First-principles data

ScRe2 in P63/mmc; r²SCAN; E_f: -0.38 eV per atom